r2SCAN+rVV10 gives a surface Ti atom (bonded to 5 O, and to Cl of the adsorbate; 0.7 Å below the adsorbate-free surface's top heavy atom) beside intact adsorbed AlMe2Cl on bare TiO2 anatase (101) surface (coverage 0.86 per nm²) a shortest bond length Ti-O of 1.82 Å, a longest bond length Ti-O of 2.08 Å and a bond length Ti-Cl (to the adsorbate) of 2.57 Å.